DFT results

KSi<sub>2</sub>BO<sub>6</sub> in P2<sub>1</sub>2<sub>1</sub>2<sub>1</sub> by DFT-r2SCAN → powder d 0.12 pm/V, largest d with pump and harmonic polarised alike 0.17 pm/V, Miller ratio 0.040 pm/V
MoLa<sub>2</sub>CaO<sub>6</sub> in P2<sub>1</sub>/c by DFT-HSE06 → electronic permittivity 4.48, refractive index 2.12, birefringence 0.040, reflectance below the gap 0.128, electronic polarisability 18.0 Å³ per formula unit
calcium thioaluminate in Cccm, at 600 K by DFT-r2SCAN → lattice thermal conductivity (a) 3.1 W/(m K), lattice thermal conductivity (b) 1.1 W/(m K), lattice thermal conductivity (c) 0.99 W/(m K)
CdHg<sub>2</sub>S<sub>3</sub> in Cmc2<sub>1</sub> by r2SCAN+rVV10 and r2SCAN → largest longitudinal e 0.67 C/m², largest longitudinal d 16.4 pC/N, largest shear d 27.0 pC/N, size of hydrostatic d 1.3 pC/N, largest longitudinal g 101 mV m/N, largest thickness coupling k2 3.3 %